Simulation summary

formula	space group	case	theory	remark	result	experiment
NiAuPd3Ag	P-6m2	-	optPBE-vdW	-	density of states N(E) averaged over approximately E_F ± 0.2 eV 1.543 states/eV per atom; spin polarization near the Fermi level -61.02 %; largest local magnetic moment (spin contribution) 0.688 Bohr magnetons	-
manganese germanide (Mn3Ge)	Pm-3m, no. 221	spins parallel	r²SCAN	-	density of states N(E) averaged over approximately E_F ± 0.2 eV 0.626 states/eV per atom; average electron speed at the Fermi level 2.639 10⁵ m/s; spin polarization near the Fermi level -41.74 %; largest local magnetic moment (spin contribution) 3.104 Bohr magnetons	Mn3Ge (hexagonal, P63/mmc): ordered moment = 2 μB (for Mn, neutron diffraction)
ZrSnSe2Te2	P-3m1	-	HSE06+D3(BJ)	-	density of states N(E) averaged over approximately E_F ± 0.2 eV 0.152 states/eV per atom	-
Sn4AsP3	Pm-3m, no. 221	-	PBEsol	-	density of states N(E) averaged over approximately E_F ± 0.2 eV 0.312 states/eV per atom; G_VRH 40.98 GPa; polycrystalline Young's modulus (Hill) 105.3 GPa; second-order elastic constant C11 180.4 GPa; second-order elastic constant C12 32.30 GPa; second-order elastic constant C44 26.96 GPa	-
rock-salt yttrium monoantimonide	Fm-3m, no. 225	-	optB86b-vdW	-	density of states N(E) averaged over approximately E_F ± 0.2 eV 0.144 states/eV per atom	-
molybdenum tungsten iron arsenide (MoWFe2As4)	Pm, no. 6	-	HSE06	-	density of states N(E) averaged over approximately E_F ± 0.2 eV 0.360 states/eV per atom; spin polarization near the Fermi level 2.64 %; largest local magnetic moment (spin contribution) 3.154 Bohr magnetons	-
AuAg2Te2	C2/m	+2.4% biaxial strain in the (010) plane, other dimensions held	HSE06	-	density of states N(E) averaged over approximately E_F ± 0.2 eV 0.135 states/eV per atom	-
La-Co-Sn compound La6CoSn2	P-62m, no. 189	-	HSE06	-	density of states N(E) averaged over approximately E_F ± 0.2 eV 1.021 states/eV per atom	-
CuAg4Zn4	I4/mmm	-	r²SCAN	-	density of states N(E) averaged over approximately E_F ± 0.2 eV 0.253 states/eV per atom	-
lanthanum titanium boride (LaTi2B2)	I4/mmm, no. 139	-	LDA	-	density of states N(E) averaged over approximately E_F ± 0.2 eV 0.797 states/eV per atom	-
La6C2BiSb	Fm-3m, no. 225	-	LAK	-	density of states N(E) averaged over approximately E_F ± 0.2 eV 0.683 states/eV per atom	-
Y-Cu-Sn compound YCu2Sn2	P4/nmm, no. 129	-2% biaxial strain in the (001) plane	LDA	-	density of states N(E) averaged over approximately E_F ± 0.2 eV 0.337 states/eV per atom	-
CsHg2P	I41/amd	-	r²SCAN	-	density of states N(E) averaged over approximately E_F ± 0.2 eV 0.573 states/eV per atom	-
NiRhAl2	Imm2	on the lattice of NiAgAl2	r²SCAN	-	density of states N(E) averaged over approximately E_F ± 0.2 eV 0.647 states/eV per atom; average electron speed at the Fermi level 3.818 10⁵ m/s	-
Mg5Zr3	I4/mmm	-1.5% biaxial strain in the (001) plane	r²SCAN	-	density of states N(E) averaged over approximately E_F ± 0.2 eV 0.931 states/eV per atom; strain-induced change in total energy 1.671 meV/atom; average in-plane stress (σ_xx + σ_yy)/2 (tensile > 0) -0.815 GPa	-
Ir-Cu-Al compound Ir2Cu3Al3	P3m1, no. 156	-	AM05+SOC	-	density of states N(E) averaged over approximately E_F ± 0.2 eV 0.338 states/eV per atom	-
Nb-Au compound NbAu	P4/mmm, no. 123	-	LAK	-	density of states N(E) averaged over approximately E_F ± 0.2 eV 0.730 states/eV per atom; average electron speed at the Fermi level 5.735 10⁵ m/s	-
Fr2Ni2Br3Cl3	R-3m	-	PBEsol+SOC	-	density of states N(E) averaged over approximately E_F ± 0.2 eV 0.645 states/eV per atom; largest local magnetic moment (spin contribution) 0.466 Bohr magnetons; largest orbital moment magnitude on any atom 0.091 Bohr magnetons	-
Lu-Fe-Zn compound LuFeZn4	F-43m, no. 216	-	HISS	doubtful: the run may have ended in a false, metastable or unconverged electronic or spin state	density of states N(E) averaged over approximately E_F ± 0.2 eV 0.317 states/eV per atom; spin polarization near the Fermi level -37.07 %; largest local magnetic moment (spin contribution) 2.905 Bohr magnetons	-
Cd-La-Sc compound Cd6LaSc	P4/mmm, no. 123	-	PBEsol	-	density of states N(E) averaged over approximately E_F ± 0.2 eV 0.392 states/eV per atom	-
SbPTe	P4/nmm, no. 129	-	HSE12	doubtful	density of states N(E) averaged over approximately E_F ± 0.2 eV 0.449 states/eV per atom	-
SbSe	Imm2	-1.5% biaxial strain in the (010) plane	rev-vdW-DF2	-	density of states N(E) averaged over approximately E_F ± 0.2 eV 0.092 states/eV per atom; strain-induced change in total energy 5.353 meV/atom; average in-plane stress (σ_xx + σ_yy)/2 (tensile > 0) -1.977 GPa	-
lanthanum scandium telluride (La2ScTe)	R-3m, no. 166	-	LAK	-	density of states N(E) averaged over approximately E_F ± 0.2 eV 0.804 states/eV per atom; average electron speed at the Fermi level 2.670 10⁵ m/s	-
iron telluride (Fe2Te)	Cmcm, no. 63	on the lattice of Ni2Te	r2SCAN+rVV10	-	density of states N(E) averaged over approximately E_F ± 0.2 eV 0.611 states/eV per atom; spin polarization near the Fermi level -17.33 %; largest local magnetic moment (spin contribution) 2.878 Bohr magnetons	-